First-principles data

Q: What does r2SCAN with a full core hole give for an O atom (neighbours Ga at 1.85 Å (which has 4 O), In at 2.19 Å (6 O), In at 2.23 Å (6 O), In at 2.63 Å (6 O); 3.93 Å from the defect) at an O vacancy (charge +2; the missing O was bonded to 2 Ga and 1 Zn; nearest metals Ga at 2.3 Å, Zn at 2.4 Å, Ga at 2.4 Å, Ga at 3.1 Å and In at 3.5 Å) in InGaZnO4 in the amorphous phase (spectral broadening 1 eV, measured ZnO peak used as the energy calibration standard) (remark: not checked against measurements; a learned potential made the glass)?
A: The O K-edge XAS peak cross-section (1st of 5 peaks) is 1.23 Mb, the absolute height of the 2nd of 5 peaks in the oxygen K-edge absorption spectrum is 0.78 Mb, the photoabsorption cross-section σ at the 3rd of 5 O K-edge peaks is 0.81 Mb, the σ_abs at the 4th of 5 O K-edge maxima is 0.48 Mb and the σ_abs at the 5th of 5 O K-edge maxima is 0.37 Mb.